| formula | case | theory | heat of formation [eV atom⁻¹] |
|---|---|---|---|
| Bi6Te5SSe3 | nanosheet | GGA-PBEsol | -0.24 |